- Pd2Si (P-62m), freestanding 1.25-nm-thick (0001)-oriented thin film, 7-atomic-layer slab, Pd/Si-terminated on both sides with an as-cut spacing of 1.75 Å to the next Pd/Si layer, transport along [1-100] at 300 K: r²SCAN (remark: not checked against measurements) width-normalised ballistic conductance for a chemical potential shift of -0.2 eV 4.76 G₀/nm, width-normalised ballistic conductance for a chemical potential shift of -0.1 eV 4.23 G₀/nm, width-normalised ballistic conductance for a chemical potential shift of +0.1 eV 4.39 G₀/nm, width-normalised ballistic conductance for a chemical potential shift of +0.2 eV 5.12 G₀/nm
- α-Al2O3 (R-3c), magnesium on the aluminum site next to nitrogen on the oxygen site, charge +1, spin 1/2, about C1 symmetry, nucleus: Mg with 5 O at 1.85 to 2.22 Å and 1 N at 2.15 Å, part of the defect, 2.15 Å from the atom with the most spin: HSE06 ²⁵Mg quadrupolar coupling constant C_Q -10.4 MHz, quadrupolar asymmetry parameter η_Q 0.14, N↑ − N↓ in the atom's Voronoi cell 0.010 electrons, site-projected net spin of s character (PAW sphere) -0.001 electrons, d-projected spin magnetization within the atom's PAW sphere 0.003 electrons